Relaxed structures from a DFT study of these cases:
- C on O's site with added H near the interface of amorphous HfO2 on amorphous InGaZn4O7
- C on O's site near the interface of amorphous HfO2 on amorphous InGaZn4O7

They can include metastable forms and reference structures, such as a clean host or a free molecule. Learned potentials proposed many of the starting structures, and made any amorphous part.

A periodic cell (CGa11HHf40In11O156Zn44, charge -1), relaxed in r2SCAN:
264
Lattice="11 0 0 0 11 0 0 0 26.5684" pbc="T T T"
O 4.388 8.596 0.148
O 10.945 7.098 0.556
O 2.944 6.463 0.675
In 1.456 2.498 0.843
O 6.774 8.95 0.917
O 9.714 9.48 0.87
Zn 7.342 7.089 1.115
Zn 0.154 10.765 1.055
O 6.174 5.53 1.319
Zn 5.906 1.772 1.42
O 1.278 4.46 1.476
Zn 2.861 8.35 1.465
O 1.861 9.948 1.49
O 5.168 10.96 1.52
In 7.99 10.493 1.589
O 10.853 1.556 2.027
Zn 4.431 6.012 1.975
Zn 3.326 0.048 2.15
Zn 10.164 7.917 2.177
O 7.803 1.426 2.314
O 2.625 1.849 2.47
Zn 5.539 9.128 2.511
O 5.407 3.217 2.578
O 8.9 4.114 2.684
Zn 6.924 4.351 2.701
Ga 9.299 2.349 2.783
O 8.425 7.25 2.779
O 4.24 7.79 2.887
Zn 1.476 5.174 3.211
O 3.458 5.407 3.608
O 0.121 6.51 3.642
O 7.046 9.95 3.58
Zn 0.988 1.836 3.711
In 3.739 3.204 3.732
O 10.263 9.179 3.901
O 3.995 10.583 4.005
In 9.04 5.715 4.121
Zn 5.793 0.241 4.379
O 1.722 3.522 4.43
O 9.966 1.877 4.52
Zn 8.221 8.718 4.486
O 7.087 4.887 4.62
Ga 3.615 7.029 4.623
O 2.196 8.359 4.564
Zn 10.158 10.94 4.735
Ga 0.409 7.961 4.755
O 5.032 2.063 5.033
O 1.275 0.299 5.086
Ga 2.747 10.034 5.167
Zn 6.375 3.363 5.478
O 8.279 7.203 5.666
O 5.059 7.382 5.711
Zn 1.058 4.705 5.9
O 10.056 4.974 5.854
Zn 9.573 3.08 6.109
Zn 6.533 6.144 6.106
O 8.898 10.371 6.098
O 2.404 6.104 6.233
O 6.021 10.853 6.376
Ga 1.189 1.372 6.63
O 0.101 7.941 6.56
O 7.778 2.428 6.713
Zn 5.374 8.989 6.742
Zn 4.687 1.311 6.775
Ga 7.709 0.508 6.931
O 0.48 3.025 6.906
O 5.349 4.497 6.87
O 3.307 9.497 6.879
In 9.468 6.594 7.325
O 2.856 1.135 7.377
Zn 10.241 9.58 7.388
Zn 3.721 5.315 7.483
Zn 1.999 7.688 7.534
O 0.062 0.358 7.678
O 7.624 5.539 7.952
O 6.359 8.355 8.336
In 6.574 3.663 8.425
O 5.224 2.018 8.517
Ga 2.667 10.479 8.462
O 7.718 0.307 8.74
Zn 0.663 3.925 8.7
O 10.69 5.597 8.722
O 9.413 8.397 8.742
O 3.475 6.933 8.815
O 1.417 9.137 8.782
O 2.622 4.171 8.863
Zn 3.31 2.375 9.224
Ga 0.228 0.959 9.427
Zn 4.647 8.368 9.447
Zn 5.761 0.524 9.606
In 6.75 6.473 9.601
O 4.188 10.258 9.589
O 2.039 0.795 9.808
O 10.717 2.646 9.787
In 7.743 9.36 9.795
O 5.319 4.931 9.98
In 10.971 8.972 10.333
O 7.348 3.172 10.408
In 3.259 5.554 10.438
O 10.114 10.891 10.361
Zn 8.192 1.377 10.492
Ga 10.278 5.95 10.46
O 6.061 8.006 10.842
O 8.43 6.149 10.875
O 0.572 7.123 11.04
O 4.036 2.131 11.064
O 6.898 10.918 11.066
Zn 5.51 3.447 11.363
In 3.343 0.008 11.535
O 8.977 8.887 11.507
Zn 10.753 2.676 11.743
Zn 8.408 4.295 11.673
O 10.408 4.597 11.717
O 1.579 9.82 11.9
O 2.251 4.634 12.049
O 3.695 6.946 12.035
Zn 2.067 7.992 12.179
Zn 9.435 10.683 12.238
O 9.122 1.654 12.259
Zn 2.689 2.701 12.4
Ga 5.175 7.944 12.548
H 6.341 2.058 12.613
Zn 8.284 7.434 12.567
O 4.71 9.735 12.595
O 0.954 1.877 12.984
Zn 6.392 10.775 13.014
O 5.053 4.141 13.133
Zn 0.565 5.468 13.062
O 6.527 6.994 13.393
O 3.478 0.893 13.501
C 6.448 1.646 13.637
O 8.244 4.16 13.599
Zn 3.43 5.145 13.626
Zn 1.108 10.918 13.69
O 1.395 7.133 13.77
Ga 8.241 2.262 13.902
O 9.541 6.724 13.898
O 10.228 10.017 13.871
Zn 6.479 5.031 13.977
Zn 10.766 8.165 14.315
O 7.21 9.45 14.26
O 2.87 3.247 14.368
Zn 4.061 10.236 14.568
Hf 4.665 2.188 14.744
O 10.947 4.345 14.657
O 4.506 8.191 14.737
O 2.161 9.698 14.891
Hf 1.06 2.697 14.984
O 9.412 1.614 15.215
Hf 9.267 5.282 15.325
Hf 8.739 10.314 15.342
Hf 2.567 7.709 15.436
O 3.067 5.753 15.464
Hf 6.504 7.83 15.498
O 1.02 0.854 15.62
O 7.237 5.892 15.61
O 4.714 0.634 16.046
O 5.057 3.748 16.06
O 8.464 8.352 16.141
O 0.631 7.936 16.165
O 8.206 3.796 16.278
O 7.534 0.472 16.492
O 10.238 10.009 16.607
O 1.829 3.295 16.815
Hf 1.302 10.267 16.865
O 5.346 6.524 17.032
O 5.878 9.074 17.006
Hf 3.375 4.623 17.13
Hf 8.746 2.068 17.202
O 9.799 6.028 17.15
O 2.889 8.753 17.213
Hf 6.583 4.7 17.372
Hf 10.07 8.034 17.45
Hf 5.853 0.036 17.652
O 1.942 0.67 18.107
O 10.255 3.503 18.079
Hf 4.465 7.896 18.19
O 10.151 1.022 18.3
O 7.229 2.827 18.323
O 2.967 6.208 18.356
Hf 0.912 2.284 18.516
O 4.877 4.244 18.522
O 0.295 9.387 18.651
O 7.66 5.79 18.761
O 8.739 8.637 18.933
O 7.496 0.246 18.984
O 4.74 9.853 18.969
O 5.087 1.461 19.213
O 2.307 3.769 19.243
Hf 9.548 5.088 19.18
O 0.303 6.839 19.365
Hf 9.364 10.582 19.556
O 5.617 7.391 19.843
Hf 4.182 3.2 20.094
Hf 1.841 5.646 20.102
Hf 7.194 1.954 20.285
Hf 7.646 7.652 20.296
O 8.629 3.606 20.378
Hf 1.047 8.73 20.368
O 0.618 1.967 20.526
O 2.385 10.273 20.565
Hf 4.345 10.936 20.555
O 10.926 4.646 20.743
O 2.737 7.544 20.661
O 8.966 1.09 20.841
O 8.971 6.375 20.943
O 5.895 3.371 21.118
O 10.868 10.31 21.059
O 3.323 1.631 21.192
O 3.58 4.979 21.208
O 8.338 9.488 21.299
O 6.159 0.482 21.424
Hf 9.993 2.709 21.567
Hf 4.678 7.342 21.678
Hf 1.572 0.679 21.836
O 4.699 9.411 21.899
O 10.944 7.957 22.075
O 6.699 7.95 22.167
O 1.397 5.905 22.33
Hf 10.217 5.862 22.466
O 7.868 2.506 22.69
O 5.743 5.847 22.658
Hf 6.589 10.008 22.71
Hf 9.871 9.839 22.846
O 10.83 1.12 22.951
O 1.74 3.235 22.966
Hf 6.543 4.03 22.973
O 1.636 9.697 23.017
O 10.301 3.905 23.206
Hf 2.962 4.657 23.155
O 8.277 5.455 23.448
O 3.565 7.246 23.379
Hf 1.536 7.686 23.46
O 4.626 3.449 23.636
O 8.272 10.855 23.571
O 2.348 0.97 23.791
O 8.826 8.236 23.789
Hf 7.099 7.043 24.099
O 5.72 0.569 24.238
Hf 0.538 2.442 24.481
O 10.96 6.695 24.489
O 6.048 8.86 24.512
Hf 7.757 1.482 24.658
O 10.77 9.649 24.741
Hf 4.055 1.855 24.854
Zn 9.136 4.114 24.899
O 2.465 5.642 24.882
O 7.175 3.552 24.983
Hf 1.83 10.404 25.009
O 9.542 2.069 25.118
O 5.589 6.091 25.268
O 2.139 8.384 25.289
Hf 3.902 7.139 25.488
O 2.393 2.883 25.589
Hf 9.843 8.072 25.642
O 10.983 4.082 25.743
O 3.657 10.996 25.767
O 8.182 6.972 25.916
O 0.809 0.856 26.057
Hf 5.557 10.158 26.064
O 7.278 0.371 26.327
Zn 5.899 4.376 26.272
O 5.097 2.58 26.381
Hf 1.083 5.626 26.406

A periodic cell (CGa11HHf40In11O156Zn44, net moment 1 μB), relaxed in r2SCAN:
264
Lattice="11 0 0 0 11 0 0 0 26.5684" pbc="T T T"
O 4.39 8.614 0.145
O 10.947 7.114 0.555
O 2.952 6.474 0.664
In 1.463 2.513 0.849
O 6.774 8.967 0.917
O 9.716 9.494 0.873
Zn 7.338 7.107 1.114
Zn 0.156 10.781 1.055
O 6.175 5.546 1.318
Zn 5.902 1.792 1.427
O 1.284 4.477 1.478
Zn 2.861 8.364 1.456
O 1.864 9.964 1.485
O 5.17 10.979 1.521
In 7.989 10.512 1.585
O 10.854 1.571 2.027
Zn 4.428 6.019 1.972
Zn 3.327 0.061 2.151
Zn 10.165 7.927 2.178
O 7.799 1.442 2.311
O 2.625 1.86 2.475
Zn 5.536 9.145 2.507
O 5.401 3.237 2.583
O 8.9 4.127 2.68
Zn 6.924 4.365 2.699
Ga 9.297 2.361 2.778
O 8.423 7.259 2.784
O 4.24 7.802 2.881
Zn 1.473 5.183 3.217
O 3.454 5.421 3.612
O 0.116 6.518 3.649
O 7.047 9.961 3.581
Zn 0.985 1.842 3.713
In 3.735 3.215 3.737
O 10.255 9.186 3.911
O 3.998 10.586 4.006
In 9.045 5.715 4.121
Zn 5.794 0.247 4.384
O 1.718 3.53 4.437
Zn 8.208 8.692 4.449
O 9.956 1.883 4.519
O 7.091 4.887 4.625
Ga 3.62 7.048 4.609
O 2.193 8.362 4.571
Zn 10.135 10.947 4.732
Ga 0.405 7.968 4.762
O 5.029 2.068 5.038
O 1.276 0.306 5.086
Ga 2.745 10.04 5.163
Zn 6.368 3.369 5.477
O 8.274 7.206 5.669
O 5.053 7.389 5.716
Zn 1.051 4.704 5.907
O 10.051 4.972 5.861
Zn 9.565 3.078 6.106
Zn 6.53 6.15 6.097
O 8.897 10.4 6.122
O 2.389 6.104 6.254
O 6.015 10.86 6.388
Ga 1.19 1.369 6.63
O 0.095 7.945 6.569
O 7.772 2.432 6.74
Zn 5.373 8.997 6.741
Zn 4.68 1.317 6.777
O 0.468 3.014 6.913
O 5.355 4.51 6.88
O 3.305 9.509 6.879
Ga 7.694 0.514 6.951
In 9.468 6.591 7.323
O 2.854 1.148 7.399
Zn 10.217 9.576 7.377
Zn 3.717 5.314 7.475
Zn 1.992 7.677 7.54
O 0.098 0.325 7.69
O 7.631 5.539 7.968
O 6.358 8.364 8.347
In 6.591 3.662 8.419
O 5.227 2.033 8.517
Ga 2.665 10.476 8.457
Zn 0.651 3.914 8.699
O 10.695 5.596 8.724
O 7.692 0.297 8.77
O 3.489 6.922 8.829
O 9.412 8.4 8.755
O 1.45 9.112 8.815
O 2.612 4.166 8.871
Zn 3.309 2.373 9.215
Ga 0.23 0.948 9.427
Zn 4.641 8.373 9.443
Zn 5.747 0.549 9.623
In 6.743 6.477 9.601
O 4.192 10.266 9.591
O 2.034 0.787 9.826
O 10.688 2.628 9.784
In 7.73 9.361 9.803
O 5.33 4.926 10.02
In 10.966 8.963 10.322
O 7.358 3.15 10.413
In 3.261 5.54 10.435
O 10.099 10.893 10.364
Zn 8.254 1.377 10.47
Ga 10.282 5.944 10.458
O 8.433 6.148 10.876
O 6.053 8.008 10.852
O 4.043 2.116 11.058
O 0.556 7.122 11.065
O 6.887 10.98 11.111
Zn 5.513 3.422 11.348
O 8.949 8.898 11.512
In 3.309 10.988 11.518
Zn 8.414 4.291 11.649
Zn 10.772 2.665 11.736
O 10.417 4.582 11.711
O 1.561 9.795 11.911
O 2.273 4.603 12.059
O 3.694 6.895 12.074
Zn 2.063 7.966 12.196
Zn 9.456 10.668 12.249
O 9.14 1.635 12.287
Zn 2.681 2.668 12.392
H 6.532 1.95 12.523
Zn 8.301 7.412 12.553
Ga 5.16 7.916 12.556
O 4.671 9.703 12.577
O 0.961 1.838 12.974
Zn 6.337 10.694 12.953
Zn 0.561 5.456 13.069
O 5.104 4.009 13.194
O 6.541 7.014 13.407
O 3.553 0.88 13.478
C 6.532 1.689 13.595
O 8.233 4.174 13.577
Zn 3.433 5.091 13.632
Zn 1.096 10.87 13.695
O 1.399 7.109 13.79
Ga 8.352 2.312 13.933
O 9.541 6.72 13.896
O 10.216 9.997 13.89
Zn 6.48 5.06 13.973
Zn 10.775 8.144 14.342
O 7.165 9.567 14.279
O 2.838 3.195 14.38
O 10.924 4.338 14.642
Zn 4.048 10.22 14.587
Hf 4.638 2.204 14.724
O 4.515 8.185 14.739
O 2.168 9.654 14.875
Hf 0.992 2.652 14.987
O 9.532 1.693 15.232
Hf 9.264 5.293 15.334
O 3.093 5.724 15.45
Hf 8.76 10.298 15.377
Hf 2.576 7.679 15.456
Hf 6.486 7.834 15.53
O 1.063 0.802 15.593
O 7.231 5.895 15.61
O 4.74 0.647 16.012
O 5.03 3.727 16.064
O 8.47 8.359 16.111
O 8.184 3.786 16.246
O 0.648 7.915 16.186
O 7.565 0.529 16.458
O 10.262 9.994 16.628
O 1.781 3.279 16.793
Hf 1.33 10.259 16.883
O 5.375 6.589 17.021
O 5.9 9.115 17.013
Hf 3.341 4.596 17.135
O 9.79 6.033 17.146
Hf 8.754 2.098 17.234
O 2.909 8.78 17.206
Hf 6.582 4.718 17.38
Hf 10.101 8.027 17.485
Hf 5.873 0.075 17.649
O 1.954 0.686 18.101
O 10.244 3.517 18.088
Hf 4.473 7.928 18.203
O 10.174 1.029 18.292
O 7.241 2.877 18.337
O 2.957 6.228 18.305
Hf 0.909 2.291 18.52
O 4.87 4.28 18.509
O 7.658 5.803 18.748
O 0.319 9.395 18.668
O 8.737 8.668 18.917
O 7.523 0.303 18.954
O 4.748 9.895 18.956
O 5.098 1.494 19.199
O 2.314 3.801 19.195
Hf 9.545 5.109 19.19
O 0.279 6.85 19.323
Hf 9.375 10.602 19.563
O 5.629 7.426 19.842
Hf 4.187 3.231 20.091
Hf 1.838 5.673 20.076
Hf 7.203 1.99 20.304
Hf 7.654 7.696 20.305
O 8.636 3.639 20.395
Hf 1.068 8.767 20.39
O 0.631 1.997 20.528
Hf 4.353 10.972 20.548
O 2.757 7.565 20.609
O 2.395 10.305 20.569
O 10.938 4.672 20.738
O 8.979 1.121 20.834
O 8.974 6.405 20.936
O 5.894 3.409 21.111
O 10.878 10.344 21.063
O 3.329 1.666 21.182
O 3.56 4.988 21.189
O 8.349 9.517 21.285
O 6.168 0.508 21.411
Hf 10.007 2.737 21.572
Hf 4.682 7.382 21.679
Hf 1.581 0.711 21.846
O 4.701 9.447 21.892
O 10.946 7.983 22.071
O 6.702 7.988 22.17
O 1.401 5.942 22.314
Hf 10.215 5.89 22.467
O 5.736 5.88 22.643
O 7.851 2.527 22.676
Hf 6.582 10.044 22.722
Hf 9.878 9.867 22.853
O 10.834 1.147 22.952
O 1.732 3.253 22.963
Hf 6.542 4.064 22.973
O 1.637 9.716 23.014
Hf 2.952 4.679 23.144
O 10.297 3.937 23.206
O 8.271 5.486 23.438
O 3.56 7.284 23.368
Hf 1.528 7.705 23.474
O 4.622 3.479 23.631
O 8.276 10.886 23.561
O 2.357 0.991 23.79
O 8.826 8.268 23.79
Hf 7.102 7.073 24.1
O 5.721 0.588 24.226
Hf 0.537 2.466 24.491
O 10.95 6.714 24.484
O 6.041 8.884 24.511
Hf 7.754 1.508 24.657
O 10.776 9.669 24.741
Hf 4.058 1.884 24.854
Zn 9.137 4.142 24.901
O 2.453 5.676 24.863
O 7.18 3.58 24.975
Hf 1.838 10.427 25.012
O 9.541 2.093 25.112
O 5.591 6.11 25.258
O 2.14 8.408 25.296
Hf 3.906 7.162 25.48
O 2.395 2.909 25.591
Hf 9.842 8.095 25.647
O 10.982 4.103 25.743
O 3.662 0.024 25.769
O 8.181 6.995 25.915
O 0.812 0.878 26.056
Hf 5.556 10.18 26.067
O 7.281 0.386 26.318
Zn 5.905 4.399 26.27
O 5.111 2.599 26.377
Hf 1.088 5.643 26.408

A periodic cell (CGa11HHf40In11O156Zn44, net moment 1 μB), relaxed in r2SCAN:
264
Lattice="11 0 0 0 11 0 0 0 26.5684" pbc="T T T"
O 4.378 8.601 0.146
O 10.938 7.107 0.554
O 2.939 6.459 0.674
In 1.485 2.499 0.841
O 6.766 8.95 0.917
O 9.71 9.487 0.87
Zn 7.344 7.092 1.119
Zn 0.146 10.776 1.051
O 6.183 5.532 1.314
Zn 5.912 1.768 1.415
O 1.865 9.953 1.434
O 1.276 4.455 1.47
Zn 2.859 8.348 1.479
O 5.173 10.958 1.525
In 7.983 10.49 1.594
O 10.866 1.557 2.008
Zn 4.438 5.998 1.969
Zn 3.325 0.036 2.14
Zn 10.164 7.92 2.179
O 7.808 1.423 2.309
O 2.64 1.837 2.459
O 5.398 3.224 2.539
Zn 5.539 9.117 2.522
O 8.907 4.105 2.651
Zn 6.927 4.332 2.694
Ga 9.309 2.342 2.767
O 8.426 7.245 2.776
O 4.239 7.777 2.878
Zn 1.485 5.156 3.21
O 3.465 5.385 3.586
O 0.123 6.489 3.636
O 7.046 9.941 3.581
Zn 0.996 1.817 3.697
In 3.759 3.19 3.728
O 10.272 9.159 3.893
O 3.99 10.567 3.997
In 9.05 5.69 4.095
Zn 5.786 0.229 4.377
O 1.738 3.493 4.416
O 9.983 1.857 4.499
O 2.194 8.344 4.53
Zn 8.223 8.701 4.479
O 7.105 4.852 4.606
Ga 3.604 7.003 4.61
Ga 0.416 7.939 4.747
Zn 10.16 10.923 4.715
O 5.057 2.058 5.018
O 1.275 0.277 5.069
Ga 2.74 10.012 5.153
Zn 6.432 3.33 5.522
O 8.295 7.179 5.653
O 5.053 7.343 5.701
O 10.072 4.934 5.827
Zn 1.065 4.665 5.872
Zn 9.579 3.043 6.101
Zn 6.55 6.114 6.069
O 8.898 10.332 6.074
O 2.393 6.078 6.164
O 5.992 10.823 6.375
Ga 1.205 1.341 6.614
O 0.116 7.932 6.562
O 7.809 2.363 6.673
Zn 4.684 1.321 6.755
Zn 5.324 8.951 6.751
Ga 7.695 0.472 6.881
O 0.495 2.991 6.905
O 5.385 4.477 6.865
O 3.259 9.448 6.871
In 9.507 6.54 7.276
O 2.865 1.084 7.369
Zn 3.756 5.338 7.378
Zn 10.211 9.553 7.373
Zn 1.989 7.677 7.524
O 0.088 0.312 7.672
O 7.705 5.488 7.93
O 6.304 8.375 8.349
O 5.225 2.006 8.508
Ga 2.666 10.447 8.455
In 6.487 3.713 8.551
O 7.713 0.264 8.698
Zn 0.732 3.911 8.678
O 10.797 5.618 8.681
O 3.482 6.901 8.674
O 9.404 8.385 8.764
O 2.683 4.119 8.864
O 1.43 9.108 8.859
Zn 3.367 2.344 9.273
Ga 0.253 0.972 9.394
Zn 5.764 0.459 9.518
In 6.837 6.574 9.488
Zn 4.585 8.3 9.553
O 4.184 10.219 9.592
O 2.048 0.799 9.812
O 10.712 2.655 9.76
In 7.746 9.397 9.803
O 5.473 5.066 9.901
In 3.463 5.536 10.319
In 10.924 9.004 10.341
Zn 8.351 1.342 10.376
Ga 10.286 5.947 10.381
O 10.084 10.973 10.358
O 7.343 3.046 10.485
O 8.46 6.155 10.839
O 6.287 8.102 10.866
O 6.911 0.038 11.055
O 4.108 1.964 11.113
O 0.431 7.154 11.166
O 3.757 7.375 11.478
O 8.996 8.965 11.529
In 3.309 10.958 11.523
Zn 8.368 4.306 11.6
Zn 10.741 2.682 11.714
O 10.44 4.601 11.665
Zn 5.891 2.428 11.812
O 1.524 9.844 11.954
O 2.804 4.621 12.053
Zn 2.046 7.977 12.098
O 9.124 1.68 12.311
Zn 9.447 10.734 12.274
Zn 2.716 2.644 12.431
Ga 5.215 8.046 12.438
Zn 8.226 7.472 12.48
H 4.428 4.333 12.62
O 4.747 9.82 12.626
O 0.933 1.935 12.99
Zn 6.412 10.885 12.968
O 5.184 3.914 13.102
Zn 0.07 5.76 13.077
O 6.457 7.018 13.359
O 3.446 0.92 13.543
O 8.221 4.243 13.548
O 1.514 7.047 13.725
Zn 1.125 10.962 13.705
C 6.476 1.715 13.808
Ga 8.305 2.366 13.929
Zn 6.461 5.103 13.903
Zn 2.631 5.192 13.878
O 9.529 6.815 13.866
O 10.197 10.063 13.925
O 7.141 9.515 14.243
Zn 10.805 8.239 14.341
O 2.74 3.28 14.397
Zn 4.043 10.261 14.571
O 10.918 4.514 14.674
O 4.466 8.206 14.735
Hf 4.566 2.241 14.816
O 2.13 9.701 14.905
Hf 0.838 2.702 15.007
O 9.618 1.977 15.234
Hf 9.201 5.357 15.389
Hf 8.706 10.207 15.385
Hf 2.575 7.767 15.504
Hf 6.426 7.856 15.495
O 1.027 0.854 15.612
O 7.166 5.927 15.571
O 2.944 5.795 15.652
O 4.708 0.661 16.054
O 4.933 3.783 16.111
O 0.602 7.892 16.128
O 8.454 8.316 16.117
O 8.146 3.874 16.289
O 7.61 0.547 16.423
O 10.242 9.988 16.631
O 1.701 3.311 16.807
Hf 1.299 10.326 16.908
O 5.343 6.615 17.031
O 5.892 9.142 16.992
Hf 8.758 2.144 17.212
Hf 3.271 4.609 17.248
O 9.755 6.051 17.193
O 2.867 8.8 17.251
Hf 6.526 4.749 17.392
Hf 10.119 8.037 17.518
Hf 5.878 0.089 17.656
O 1.949 0.731 18.118
O 10.203 3.535 18.109
Hf 4.465 7.939 18.227
O 10.162 1.042 18.271
O 7.217 2.87 18.317
O 2.983 6.267 18.439
Hf 0.874 2.321 18.535
O 4.856 4.294 18.56
O 0.315 9.427 18.67
O 7.606 5.813 18.763
O 7.509 0.293 18.944
O 8.728 8.675 18.915
O 4.748 9.913 18.952
O 5.091 1.504 19.214
O 2.295 3.829 19.203
Hf 9.489 5.117 19.22
O 0.285 6.898 19.333
Hf 9.364 10.614 19.559
O 5.604 7.449 19.86
Hf 4.173 3.241 20.132
Hf 1.806 5.693 20.145
Hf 7.179 1.992 20.287
Hf 7.636 7.72 20.318
O 8.598 3.649 20.403
Hf 1.05 8.785 20.41
O 0.602 2.015 20.539
O 2.381 10.324 20.573
Hf 4.34 10.979 20.555
O 10.902 4.694 20.745
O 2.704 7.576 20.734
O 8.959 1.135 20.814
O 8.947 6.422 20.945
O 5.888 3.405 21.127
O 10.856 10.355 21.067
O 3.318 1.671 21.194
O 3.537 4.974 21.231
O 8.337 9.527 21.28
O 6.159 0.514 21.41
Hf 9.972 2.745 21.591
Hf 4.673 7.384 21.709
Hf 1.562 0.729 21.857
O 4.687 9.456 21.901
O 10.936 7.975 22.069
O 6.691 8.002 22.181
O 1.377 5.906 22.347
Hf 10.182 5.906 22.5
O 5.749 5.882 22.642
O 7.858 2.532 22.688
Hf 6.571 10.056 22.73
O 1.7 3.204 22.942
Hf 9.878 9.863 22.867
O 10.808 1.146 22.957
Hf 6.537 4.064 22.987
O 1.598 9.711 23.012
O 10.28 3.942 23.217
Hf 2.913 4.632 23.174
O 3.569 7.278 23.398
O 8.261 5.484 23.451
Hf 1.538 7.696 23.459
O 4.612 3.469 23.63
O 8.272 10.883 23.566
O 2.356 0.965 23.791
O 8.832 8.254 23.782
Hf 7.092 7.077 24.11
O 5.719 0.583 24.216
Hf 0.514 2.451 24.503
O 10.947 6.719 24.479
O 6.049 8.887 24.516
Hf 7.745 1.5 24.671
Hf 4.058 1.862 24.848
O 10.758 9.683 24.759
Zn 9.126 4.137 24.919
O 2.441 5.659 24.873
O 7.174 3.574 24.984
Hf 1.831 10.412 25.023
O 9.529 2.083 25.131
O 5.585 6.1 25.26
O 2.126 8.391 25.287
Hf 3.893 7.14 25.498
O 2.391 2.909 25.565
O 10.972 4.1 25.739
Hf 9.84 8.094 25.652
O 3.66 0.012 25.769
O 8.178 6.994 25.913
O 0.812 0.879 26.05
Hf 5.55 10.162 26.081
O 7.272 0.376 26.323
Zn 5.898 4.384 26.282
O 5.109 2.578 26.364
Hf 1.077 5.633 26.417
